We ran r2SCAN + dilute-defect thermodynamics on Al6Re [No. 63] (0.2 atomic percent excess aluminum) (remark: this method missed its lab check on diffusion in compounds) and found that its effective diffusion activation energy along [100] at 300 °C, Al vacancy mechanism, sum of formation and migration energies is 2.24 eV and its effective activation energy for Al interstitial-mediated diffusion along the a axis at 300 °C (formation + migration) is 1.76 eV.